Computed values

ScRhCu2 (I4/mmm, #139) | r2SCAN | average volume per atom: 14.0 Å³/atom
TiWCoPtSi4 (Cm) | r2SCAN | average volume per atom: 13.9 Å³/atom
Co2PtCu4 (P1, #1) | PBEsol | average volume per atom: 11.7 Å³/atom
ScCrAs2 (R-3m, #166) | r2SCAN | average volume per atom: 18.5 Å³/atom
YScZnIn (F-43m, #216) | PET-OMat-S (machine-learned potential) | average volume per atom: 22.9 Å³/atom
Ag2CdGeSe3Te (Cm, #8) | PET-OMat-S (machine-learned potential) | average volume per atom: 28.7 Å³/atom
CdHg2Se2Te (Cmc21) | PBEsol | average volume per atom: 30.5 Å³/atom
Co2Cu2Ni (C2/m, #12) | PET-OMat-S (machine-learned potential) | average volume per atom: 11.2 Å³/atom
Ca2Ag2Al3Ga3 (C2, #5) | PET-MAD-S 1.6 (machine-learned potential) | average volume per atom: 19.9 Å³/atom
CsLiHgF6 (P312, #149) | PET-MAD-S 1.6 (machine-learned potential) | average volume per atom: 18.6 Å³/atom
Zr4CoGa (P4/mcc, #124) | PET-OMat-S (machine-learned potential) | average volume per atom: 19.5 Å³/atom
Ba2SrCl6 (Immm) | r2SCAN | average volume per atom: 31.5 Å³/atom